DFT results

Within r2SCAN+D3(BJ), a neutral selenium vacancy (VSe) (site 1 of 2) in Mo$_2$S$_3$Se (space group R3m) (supercell size: 36 atoms, reference: pure elements) is found to have a formation energy E$_f$ of 2.76 eV.